DFT results

Q: What does r2SCAN+rVV10 give for the etch step (*O)2Si(OH)2 + H2O(g) → (*O)Si(OH)3 + *OH (H2O breaking the Si-O back bond, with a neighbouring group of the surface as the proton's relay) on geminal-silanol-terminated α-quartz SiO2(0001) (9.7 OH nm⁻²) (1.44 nm² cell) (remark: this method missed its lab check on barriers; a higher saddle may lie on the way)?
A: The E_act (adsorbed reactants → TS) is 1.93 eV, the relative TS energy (separated reactants = 0) is 1.38 eV and the activation energy of the reverse reaction is 0.57 eV.

Task: estimate the rev-vdW-DF2//r2SCAN+rVV10 result for the etch step Cl2(g) → Cl (on a further Si) + Cl (on the site's own Si and its neighbour Si), with the surface's Si-Si (the named bond) parted (the first reaction of Cl2 near the Si-Si dimer bond of (*Si)2(*SiH)SiCl) on Si(100)-(2×1):H with one H on each dimer atom (1.18 nm² cell) (remark: r2SCAN+rVV10 missed its lab check on barriers; another bond may react more easily).
Answer: E(TS) − E(adsorbed state) 0.31 eV, transition-state energy vs. reactants at infinite separation 0.03 eV, E_a,rev 1.58 eV and overall barrier height, max(E_j − E_i) for state j after state i 0.31 eV